Within r²SCAN+rVV10, a NdSe(100)/ZnTe(100) stack (remark: this method failed a lab check: work of separation) is found to have a work of interfacial separation of 0.96 J/m2.